compound	symmetry	case	method	remark	result
cubic ordered Ge$_{0.125}$Si$_{0.875}$	P$\bar{4}$3m	+2.4% uniaxial strain along [111]	GFN1-xTB (tight binding)	-	volume 22.6 Å^3/atom
YBi3O4Se2	Amm2	-0.5% biaxial strain in the (001) plane	DFT (r2SCAN)	-	longest Se–neighbour distance in the first coordination sphere 3.852 Å; lattice strain Δd/d$_{0}$ of the (001) planes 0.328 %
monoclinic Ba$_{2}$Bi$_{2}$O$_{5}$	P2$_{1}$/c	-	DFT (r2SCAN)	-	ΔE$_{f}$ -2.09 eV per atom
orthorhombic NbW$_{2}$VC$_{4}$	Cmm2	-	r²SCAN+SOC	-	ΔE$_{f}$ -0.17 eV per atom
rhombohedral Sn$_{2}$AsS	R$\bar{3}$m	-	hybrid DFT (HSE06)	doubtful	⟨v$_{F}$⟩ 7.282 10⁵ m/s
trigonal CaBi$_{2}$O$_{6}$	P$\bar{3}$1m	+1% biaxial strain in the (0001) plane, other dimensions held	hybrid DFT (HSE06)	-	lowest optical phonon frequency at Γ (imaginary shown as negative) 81.78 cm^-1
tetragonal CsAgS	P4/nmm	-	DFT (PBEsol)	-	bulk elastic modulus 24 GPa
tetragonal Ta$_{4}$CuGa	I422	-	DFT (r2SCAN)	-	volume 16.3 Å^3/atom